DFT results

Calculations on SrTe3O8 [P42/m] with DD-r2SCANH with spin-orbit coupling yield an excess of the smallest direct bandgap over the fundamental bandgap at the DD-r2SCANH level of 0.04 eV. With DD-r2SCANH with spin-orbit coupling, we obtain for TiYSbO6 [P312] an excess of the smallest direct bandgap over the fundamental bandgap at the DD-r2SCANH level of 0.15 eV. With DD-r2SCANH with spin-orbit coupling, we obtain for HfLa2Se5 [Pnma] an excess of the smallest direct bandgap over the fundamental bandgap at the DD-r2SCANH level of 0.00 eV. With DD-r2SCANH with spin-orbit coupling, we obtain for Mg2SrP2 [P-3m1] an excess of the smallest direct bandgap over the fundamental bandgap at the DD-r2SCANH level of 0.88 eV.